Computed values

According to HSE06, Cu2SnSe2S in Cmc2_1, orthorhombic has a calculated least direct gap of 0.62 eV, a density of 5.36 g/cm³ and an energy above competing phases of 19 meV/atom. At the r²SCAN level, Sc4SiS2 in Cmc21 (spin-orbit: if heavy) shows a logarithmic mean energy of the phonons that couple in r2SCAN, with any correction for spin-orbit coupling of 19.6 meV, a London penetration depth without defects in r2SCAN, with any correction for spin-orbit coupling of 105 nm, a coherence length without defects in r2SCAN, with any correction for spin-orbit coupling of 1090 nm and a product of λ and the phonons' mean square energy of 225 meV². According to PBEsol, the (210) Th2Al2C3 surface in Pnnm, orthorhombic has a work function of 3.3 eV. According to r²SCAN, Sc4Pd3Cu in P4/mmm, tetragonal has a density of 6.62 g/cm³, an energy above competing phases of -1 meV/atom, a cohesive energy of 4.79 eV/atom and a states at Fermi level of 0.58 per eV per atom. According to r²SCAN, Ti10Ge3As3 in P-62m, hexagonal has a shear modulus of 63 GPa and a Young's modulus of 165 GPa. According to r²SCAN, Cu6Zn2Ge in Cmcm has a bulk modulus of 140 GPa. At the rev-vdW-DF2 level, Mg2Al2Se4S in P3m1, trigonal shows a volume of 23 Å³/atom. According to HSE06, with r²SCAN's spin-orbit correction, Hg2ZnS3 in Cc, monoclinic (wavelength: 355, thickness: 2000, diameter: 50, bias: 3, gap: HSE06, bands: semilocal) has a calculated band gap in the photodiode of 1.18 eV. At the r²SCAN level, V4SiC2 in Cmcm, orthorhombic shows a net magnetic moment of 0.0 μB/atom. At the Boltzmann equation in PET-MAD, on a structure that the potential relaxed and DFT didn't level, AgAlTe2 in I-42d, tetragonal (temperature: 300) shows a share of the lattice thermal conductivity that is tunnelling between modes at 300 K by the Boltzmann equation in a learned potential of 3.31 %, a share of the heat-carrying phonons' scattering that is by four-phonon collisions at 300 K by the Boltzmann equation in a learned potential of 22.7 %, a free path beyond which half of the heat is carried at 300 K by the Boltzmann equation in a learned potential of 82.5 nm, a lattice thermal conductivity along a at 300 K by the Boltzmann equation in a learned potential of 2.39 W/(m K), a lattice thermal conductivity along b at 300 K by the Boltzmann equation in a learned potential of 2.39 W/(m K) and a lattice thermal conductivity along c at 300 K by the Boltzmann equation in a learned potential of 2.24 W/(m K). According to r²SCAN+rVV10, YSb3Se6 in P2_1/m, monoclinic has a formation energy of -0.7 eV/atom. According to r²SCAN+rVV10, the (112) Pd3AgBi surface in P2_1/m, monoclinic has a surface energy of 1.3 J/m2.